Calculated properties

Q: What does MACE-MPA-0 (machine-learned potential) give for NiCuAl2 (P4mm)?
A: The lowest optical phonon at the zone centre (negative if imaginary) is 135.0 cm⁻¹.